Relaxed structures from a DFT study of Ca on Al's site next to a vacancy of O in Al2O3 (R-3c)

They can include metastable forms, forms that only their symmetry keeps from distorting, and reference structures, such as a clean host or a free molecule. Many lattices were held, and may come from another functional. Learned potentials proposed many of the starting structures, and made any amorphous part.

A supercell with the defect (75 Al, 1 Ca and 113 O atoms, net moment 1 μB), relaxed in HSE06:
189
Lattice="4.7596 10.9917 -4.3321 7.1393 -9.6178 -4.3321 -11.8989 -1.374 -4.3321" pbc="T T T"
Al 0.024 0.002 -11.093
Al 0.03 -2.769 -10.62
Al -2.372 1.363 -10.601
Al 2.391 1.382 -10.583
O 1.662 -2.856 -9.754
O -0.645 -1.272 -9.776
O 4.036 -1.258 -9.752
O -3.2 -0.071 -9.828
O 6.219 0 -9.759
O -3.095 2.864 -9.755
O -3.102 5.388 -9.754
O -3.113 -5.375 -9.742
O -0.925 -4.111 -9.747
O -3.119 -2.849 -9.721
O 1.474 0.009 -9.746
O -0.717 1.252 -9.741
O 4.038 1.265 -9.749
O 1.65 2.86 -9.741
O -0.921 4.114 -9.742
Al -2.244 -1.394 -9.04
Al -4.771 -5.5 -8.905
Al -0.001 -5.494 -8.907
Al 2.391 -1.37 -8.907
Al 7.14 -1.366 -8.906
Al -4.758 2.715 -8.916
Al 4.766 2.746 -8.897
Al 0.002 2.751 -8.899
Al -2.391 6.866 -8.895
Al -4.765 -8.243 -8.425
Al -2.391 -4.129 -8.423
Al 2.384 -4.123 -8.426
Al 0.021 0.014 -8.432
Al 4.768 0.005 -8.416
Al 9.51 0.006 -8.422
Al -2.395 4.124 -8.417
Al 2.386 4.115 -8.419
Al -4.754 8.254 -8.431
Ca -4.641 -0.182 -8.059
O -3.833 -9.61 -7.581
O -6.404 -8.358 -7.581
O -1.654 -8.348 -7.568
O -4.03 -6.763 -7.577
O 0.728 -6.76 -7.589
O -6.217 -5.498 -7.576
O -1.459 -5.49 -7.581
O 3.302 -5.491 -7.573
O -4.033 -4.253 -7.569
O 0.727 -4.233 -7.587
O 5.488 -4.233 -7.579
O -6.395 -2.637 -7.582
O -1.668 -2.621 -7.594
O 3.098 -2.635 -7.581
O 7.873 -2.637 -7.576
O 0.911 -1.371 -7.584
O 5.672 -1.4 -7.612
O 10.44 -1.367 -7.576
O -1.726 -0.146 -7.609
O 3.106 -0.115 -7.582
O 7.862 -0.12 -7.592
O 0.725 1.483 -7.574
O 5.488 1.487 -7.587
O 10.283 1.485 -7.611
O 3.3 2.748 -7.583
O 8.076 2.734 -7.584
O -6.222 2.751 -7.58
O -1.427 2.768 -7.573
O 0.74 4.015 -7.576
O 5.478 4.02 -7.606
O -4.035 4.095 -7.585
O -6.412 5.614 -7.584
O -1.649 5.614 -7.578
O 3.11 5.608 -7.582
O -3.829 6.893 -7.58
O 0.927 6.866 -7.576
O -6.399 8.128 -7.597
O -1.644 8.143 -7.59
O -4.034 9.733 -7.574
O -6.672 -0.125 -7.545
O -3.925 1.716 -7.536
Al -7.145 -6.879 -6.735
Al -2.375 -6.869 -6.733
Al 2.378 -6.869 -6.737
Al -4.806 -2.864 -6.659
Al 0.02 -2.758 -6.741
Al 9.523 -2.751 -6.746
Al 4.752 -2.749 -6.742
Al -7.178 1.395 -6.738
Al -2.356 1.421 -6.726
Al 2.385 1.376 -6.734
Al 7.135 1.367 -6.651
Al -4.75 5.523 -6.742
Al 0 5.494 -6.734
Al 4.764 5.488 -6.739
Al -2.382 9.622 -6.735
Al 2.379 -9.617 -6.254
Al -4.758 -5.54 -6.253
Al 0.002 -5.503 -6.258
Al -7.208 -1.354 -6.269
Al 2.378 -1.371 -6.255
Al 7.119 -1.38 -6.275
Al 4.776 2.748 -6.255
Al -9.535 2.754 -6.257
Al -4.738 2.788 -6.264
Al 0.009 2.759 -6.253
Al -2.372 6.874 -6.251
Al 2.383 6.867 -6.25
Al 7.143 6.857 -6.256
Al 4.757 -5.497 -6.25
Al -2.321 -1.416 -6.221
O -5.479 -1.476 -5.473
O 6.353 0.047 -5.482
O -3.154 0.077 -5.503
O 6.411 2.675 -5.472
O 4.033 -9.732 -5.426
O 1.653 -8.132 -5.424
O 6.408 -8.131 -5.421
O -0.923 -6.87 -5.417
O 3.837 -6.875 -5.417
O -3.108 -5.613 -5.412
O 1.651 -5.609 -5.422
O 6.406 -5.608 -5.408
O -5.487 -4.037 -5.393
O -0.733 -4.008 -5.425
O 4.028 -4.014 -5.415
O -8.065 -2.75 -5.415
O -3.302 -2.763 -5.408
O 1.455 -2.752 -5.417
O 6.213 -2.761 -5.419
O -10.258 -1.487 -5.408
O -0.712 -1.49 -5.415
O 4.021 -1.495 -5.416
O -7.901 0.12 -5.372
O 1.636 0.11 -5.423
O -10.452 1.38 -5.41
O -5.681 1.368 -5.442
O -0.933 1.364 -5.424
O 3.81 1.377 -5.427
O -7.879 2.644 -5.414
O -3.092 2.65 -5.366
O 1.641 2.637 -5.41
O -5.488 4.246 -5.41
O -0.725 4.238 -5.409
O 4.025 4.236 -5.418
O -3.295 5.509 -5.403
O 1.459 5.497 -5.411
O 6.215 5.496 -5.417
O -0.72 6.76 -5.419
O 4.031 6.761 -5.416
O 1.652 8.355 -5.422
O 6.411 8.35 -5.423
O 3.833 9.615 -5.427
Al 4.758 -8.249 -4.571
Al -2.372 -4.142 -4.56
Al 2.38 -4.132 -4.572
Al -9.535 0.004 -4.559
Al -4.771 0.004 -4.572
Al 0.003 0.002 -4.564
Al 4.746 0.014 -4.594
Al -2.372 4.139 -4.558
Al 2.378 4.121 -4.57
Al 4.76 8.247 -4.586
Al 2.383 -6.888 -4.082
Al -4.751 -2.751 -4.059
Al 0.002 -2.759 -4.088
Al 4.755 -2.747 -4.099
Al -7.15 1.37 -4.095
Al -2.379 1.401 -4.078
Al 2.376 1.367 -4.085
Al 0.001 5.502 -4.088
Al 4.769 5.491 -4.096
O 3.107 -5.392 -3.251
O 0.921 -4.127 -3.253
O -1.653 -2.862 -3.257
O 3.106 -2.874 -3.251
O -4.028 -1.26 -3.263
O 3.228 -0.054 -3.261
O -6.213 -0.003 -3.26
O -1.475 0.001 -3.271
O -4.03 1.257 -3.262
O 0.715 1.26 -3.25
O 0.705 -1.269 -3.247
O -1.644 2.866 -3.236
O 3.068 2.876 -3.242
O 0.911 4.133 -3.24
O 3.11 5.389 -3.248
Al -2.378 -1.375 -2.406
Al 2.354 -1.399 -2.412
Al 0 2.751 -2.401
Al -0.003 0.003 -1.922
